Computed values

Compound & Symmetry & Case & Functional & Remark & Result \\
\hline
TiF₃(C₂H₄)⁻ formation by electron attachment to gas-phase TiF₄(C₂H₄) with loss of a neutral fluorine atom & - & - & B2GP-PLYP-D3(BJ)//ωB97X-D3(BJ) & not checked against measurements & reaction threshold energy from thermochemistry at 0 K 3.32 eV \\
a bilayer of WSSe (S-W-Se from the bottom) in AbA BaB stacking & - & sites lettered from the bottom, anions in capitals & rev-vdW-DF2 & not checked against measurements & valence band edge E_v relative to the vacuum above the top surface -4.583 eV; E_CBM w.r.t. the vacuum above the top surface -3.555 eV \\
substitutional F at the Ni site 1.4 Å below the Al-terminated NiAl(100) surface & - & optimized geometry has F off its nominal site & RPBE on rescaled rev-vdW-DF2 geometries & the same calculation in rev-vdW-DF2 missed its lab check on pure metals; the clean slab may be magnetic; metastable, as the impurity lies over 1 eV lower away from the site & E_sub (F from HF(g) − ½ H₂(g), Ni to FM bulk Ni) 1.77 eV \\
YPd & Cmcm & - & RPBE & not checked against measurements & ballistic conductance per unit area across the (111) plane 0.645 ×10¹⁵ S/m²; mean ballistic G/A, averaged over all planes 0.583 ×10¹⁵ S/m² \\
BH₃* → BH₂* + H* on Rh(111) precovered with 4.0 Cl/nm² & - & slab cell with a surface area of 1.01 nm² & rev-vdW-DF2 & this method missed its lab check on clean surfaces' barriers & E_TS − E_IS, with the adsorbed reactant as initial state 0.14 eV; reverse E_a relative to isolated adsorbed products 0.15 eV; TS energy shift, covered minus clean surface, gas-referenced 0.34 eV \\
transition state of the gas-phase ligand exchange Rh(cod)Cp + AlH3 → RhH(cod) + AlH2Cp & - & singlet path, step 1 of 2; cod: 1,5-cyclooctadiene & ωB97X-D3(BJ) & - & imaginary frequency ν‡ (absolute value) 223 1/cm; bond length d_Rh–Al of the additional bond between the two reacting species 2.97 Å; Mayer bond order of the additional Rh–Al bond between the two reactants 0.19; net charge of the first reactant fragment from Hirshfeld population analysis 0.28 e \\
polar orthorhombic (Pca21) HfO2 with Ni on 6.25% of the cation sites and compensating vacancies on 3.12% of the O sites & - & stress-free, one quasi-random Hf30Ni2O62 cell, uniform polarization reversal with oxygen crossing the cation planes, through Pbcm & r²SCAN+rVV10 & - & volume per cation at the transition state 32.58 Å3; computed band-gap energy (at the transition state) 2.13 eV \\
Ag & Fm-3m, cubic & atomic Cl_ads on the (111) face, surface: vicinal (332) (unreconstructed), step: B (close-packed, triangular microfacet), terrace width: 13.2 Å, coverage: 1 Cl/8.6 Å of step, site: mid-terrace hcp hollow, coordination: 3 Ag_terrace & PBEsol & - & vertical distance above the unrelaxed terrace plane 1.93 Å; minimum Cl-Ag distance 2.59 Å \\
Hf₀.₅Zr₀.₅O₂ (polar orthorhombic Pca2₁) doped with Ba on 9.38% of the cation sublattice and charge-balanced by vacancies on 4.69% of O sites & - & zero stress, single Zr₁₅Hf₁₄Ba₃O₆₁ SQS, single domain, axis 1 ∥ long axis, axis 3 ∥ P (fluorite reference) & PBEsol & not checked against measurements; a more distorted form of the stress-free polar phase is lower & piezoelectric modulus e33 -2.19 C m⁻²; piezoelectric modulus e31 0.09 C m⁻²; piezoelectric modulus e32 -2.93 C m⁻²; piezoelectric modulus e15 -0.14 C m⁻²; piezoelectric modulus e24 0.40 C m⁻² \\
amorphous In-Ga-Zn-O (In:Ga:Zn = 5:1:3) & - & O atom (bonded to 2 In and 2 Zn; 3.42 Å from the defect) at an O vacancy (charge 0; the missing O was bonded to 2 In, 1 Ga and 1 Zn; nearest metals In at 1.6 Å, In at 2.0 Å, Zn at 2.5 Å, Ga at 2.8 Å and Zn at 3.6 Å) & LAK on r²SCAN geometries & such values missed their lab check; a learned potential made the glass & nuclear quadrupole coupling constant C_Q of ¹⁷O -1.86 MHz \\
gas-phase dissociative ionization e⁻ + WO2(OiPr)2 → WO2(OiPr)⁺ + OiPr + 2 e⁻ & - & - & ωB97M-V//ωB97X-D3(BJ) & not checked against measurements & reaction threshold energy from thermochemistry at 0 K 13.36 eV \\
amorphous In-Ga-Zn oxide (In:Ga:Zn = 4:2:3) & - & Zn atom (neighbours O at 1.97, 1.98, 2.15 and 2.20 Å; nearest metal In at 3.06 Å; 2.03 Å from the defect) at an O vacancy (charge +1; the missing O was bonded to 3 In and 1 Zn; nearest metals Zn at 2.0 Å, In at 2.1 Å, In at 2.6 Å, In at 3.1 Å and Zn at 3.6 Å) & HSE06 on r²SCAN geometries & a learned potential made the glass; it may ionize in a larger cell; this form is never the stable one in HSE06 & spin-up minus spin-down s-electron count in the atomic PAW sphere 0.018 electrons; p-orbital spin population in the atom's PAW sphere 0.011 electrons; atomic d spin population ρ_d within the PAW radius 0.002 electrons \\
Pca2_1 HfO₂ (110) slab in vacuum (10 cation layers) & - & polar axis [001], no adsorbates & LDA on r²SCAN+rVV10 geometries & not checked against measurements & specific surface energy (mean of both faces) 1.88 J m⁻²; energy with respect to the bulk monoclinic (P21/c) phase 475.6 meV per cation; parent bulk phase energy with the monoclinic (P21/c) bulk set to zero 48.6 meV per cation; magnitude of the vacuum-level step across the film 0.01 eV \\
gaseous P(SiH3)2 & - & name: bis(silyl)phosphorus & ωB97X-D3(BJ) & - & P–Si distance (center to ligand) 2.233 Å; silicon–phosphorus–silicon angle 91 degrees \\
extra Ca atom in fluorosilicate glass (SiOF) with 7% F & - & q = +2, mean over supercells & HSE06 on r²SCAN geometries & not checked against measurements; the glass is a bond-switching model & effective migration barrier over 10 Å, measured from the lowest site 0.93 eV \\
Si0.5Ge0.5(100)-(2×1), with one Cl on each dimer atom, after replacing 4.9 Cl per nm² by F & - & 1.23 nm² cell & r²SCAN+rVV10 & a rebuilt layer, which a real surface needn't reach; one random arrangement of the alloy; this method missed its lab check on level shifts & surface-modification-induced change in vacuum level relative to the electrostatic potential at the slab center -0.13 eV \\
gaseous Cr(PF3)⁻ & - & sextet, anion of: (trifluorophosphine)chromium & ωB97X-D3(BJ) & - & distance between the chromium and phosphorus atoms 2.753 Å \\
α-cristobalite SiO2(101) with 4.9 single silanols per nm² & - & reaction O-SiMe3* + SiH(NMe2)3 → O-SiH(NMe2)2* + SiMe3(NMe2) (inhibitor's displacement; following O-H* + SiMe3(NMe2) → O-SiMe3* + HNMe2; the grafted Si is bonded to one O of the surface), 1.63 nm² cell & r²SCAN+rVV10 & not checked against measurements & pre-reaction adsorption energy, negative when bound -1.04 eV; energy change on going from the separated reactants to the separated products -0.01 eV; reaction energy from separated reactants to separated products, best site found -0.19 eV; reaction energy from separated reactants to adsorbed products, before desorption -0.53 eV; energy required to desorb the gaseous product 0.52 eV \\
rutile TiO2 with 2 Ga for Ti and 1 O vacancy in 8 formula units & - & lowest arrangement found, (110) film at +2% biaxial strain, space group P1 & DD-PBE0 on r²SCAN+rVV10 geometries & not checked against measurements; for one orientation of the dopants & computed band-gap energy 3.64 eV \\
unsupported 3-cation-layer slab model of the rutile (P42/mnm) TiO₂ (110) surface & - & clean surface & r²SCAN+rVV10 & not checked against measurements; the k-mesh can miss a band edge & average ionization potential of the two surfaces 7.72 eV; electron affinity E_vac − E_C (avg. of both sides) 5.89 eV; computed band-gap energy (counting any surface states) 1.83 eV \\
gas-phase dissociative electron attachment e⁻ + PMe2(NHMe) → PMe2⁻ + NHMe & - & - & PBE0-D3(BJ)//ωB97X-D3(BJ) & not checked against measurements & reaction threshold energy from thermochemistry at 0 K 2.58 eV \\
InGaZnO₄ with an amorphous structure & - & H atom (of a hydroxyl; nearest O at 0.980 and 1.81 Å; its O has Zn at 1.96 Å (which has 4 O), Ga at 2.01 Å (4 O)) at interstitial H (charge -1; as a hydroxyl; nearest metals Ga at 2.6 Å, Zn at 2.6 Å, Zn at 2.7 Å, In at 3.0 Å and Ga at 3.2 Å) & HSE06 on r²SCAN geometries & such values missed their lab check, which had only other elements; a learned potential made the glass; it may ionize in a larger cell; metals trap two of the electrons, and in HSE06 such forms are almost never as stable as charge +1; includes a lasting rearrangement of the glass & quadrupolar coupling C_Q(²H) 0.246 MHz; EFG tensor asymmetry 0.07 \\
atomic H adsorbed on bare Ru(10-10) & - & coverage 1.09 per nm² & rev-vdW-DF2 & - & shortest bond from adsorbate H to surface Ru 1.87 Å \\
a-SiO₂ (1 OH : 6 Si) with a single Mg interstitial & - & Fermi level at the middle of the band gap & HSE06 on r²SCAN geometries & not checked against measurements; the glass is a bond-switching model & stable charge state q 2 e \\